First-principles data

When gaseous Ni(HCOO)(NO) is calculated with ωB97X-D3(BJ) (remark: spin-contaminated), the total dipole moment is 0.76 D.